a-SiO2 (4.1 OH/nm²), I atom (in GeI2; bonded to Ge; one of 2 alike) of the adsorbed product of the step O-H* + O-GeI3* → (O)2GeI2* + HI (earlier: GeI4 binds at O-H and loses I as HI), adsorbed at an areal density of 0.69/nm² by r2SCAN ΔSCF on r2SCAN+rVV10 geometries (remark: not checked against measurements; one small patch, and a learned potential made the glass; the surface is metastable, as it has a lower form; the product may have lower forms) -> I 3d5/2 binding energy shift relative to I bonded to Ge in gas-phase GeI4 0.10 eV, I 3d5/2 BE shift, initial-state part (reference: I bonded to Ge in gas-phase GeI4) 0.38 eV, I 3d5/2 BE shift due to final-state effects, referenced to I bound to Ge in GeI4 vapor -0.28 eV
bare Mo(110), I atom (bonded to 3 Mo of the surface) of reacted TiI4 (split into I3Ti (on Mo) and I (on Mo)), coverage 0.89 per nm² by PBEsol ΔSCF on r2SCAN+rVV10 geometries (remark: not checked against measurements; other products may be lower) -> core-level I 3d5/2 binding-energy shift (relative to I bonded to Ti in gaseous titanium tetraiodide, after adding the adsorbate-free surface's work function) -1.22 eV
Ir(111), with a quarter layer of O in fcc hollows (2×2), I atom (in I3Ti; bonded to Ti, and to Ir of the surface; one of 2 alike) of reacted TiI4 (split into I3Ti (on Ir and O) and I (on Ir)), coverage 0.98 per nm² by PBEsol ΔSCF on r2SCAN+rVV10 geometries (remark: not checked against measurements; other products may be lower) -> core-level I 3d5/2 binding-energy shift (relative to I bonded to Ti in gaseous titanium tetraiodide, after adding the adsorbate-free surface's work function) -1.40 eV
fluorinated monoclinic HfO2(-111), with 18.3 F per nm², I atom (bonded to Hf; one of 3 alike) of intact adsorbed HfI4, coverage 0.76 per nm² by PBEsol ΔSCF on r2SCAN+rVV10 geometries (remark: not checked against measurements; the surface is metastable, as it has a lower form; at best metastable, as a reacted form is lower; a bond of the surface opens) -> I 3d5/2 binding energy shift relative to I bonded to Hf in gas-phase HfI4 -1.13 eV
pristine (101) facet of anatase TiO2, I atom (bonded to Ti of the surface) of reacted SiH2I2 (split into H2ISi (on O and Ti) and I (on Ti)), adsorbed at an areal density of 0.86/nm² by PBEsol ΔSCF on r2SCAN+rVV10 geometries (remark: not checked against measurements; other products may be lower) -> I 3d5/2 binding energy shift relative to I bonded to Si in gas-phase SiH2I2 -2.68 eV